DFT results

Calculations on tetragonal Bi₂Ni₄Zr₃Sb₂ (space group I-42m, No. 121) with DFT (r2SCAN) yield a mean Bader charge on zirconium atoms of 1.54 e, a mean Bader charge on nickel atoms of -0.71 e, a mean Bader charge on bismuth atoms of -0.38 e and a mean Bader charge on antimony atoms of -0.51 e.
Calculations on tetragonal Al₂CuRh (space group P4/mmm, No. 123) with DFT (r2SCAN) yield a mean Bader charge on rhodium atoms of -2.58 e, a mean Bader charge on copper atoms of -1.14 e and a mean Bader charge on aluminum atoms of 1.86 e.
With DFT (r2SCAN), we obtain for TiNi4As2 (space group P42/mnm) a mean Bader charge on titanium atoms of 1.47 e, a mean Bader charge on nickel atoms of -0.05 e and a mean Bader charge on arsenic atoms of -0.64 e.
With r2SCAN+U, we obtain for monoclinic NiCo₃P₄O₁₆ (space group Pm, No. 6) a mean Bader charge on nickel atoms of 1.56 e, a mean Bader charge on cobalt atoms of 1.85 e, a mean Bader charge on phosphorus atoms of 3.87 e and a mean Bader charge on oxygen atoms of -1.41 e.